compound, symmetry, case, theory, E_vac − E_VBM [eV]
beryllium silicon nitride, "Pca2₁, #29", (110) surface plane, r2SCAN meta-GGA, 5.89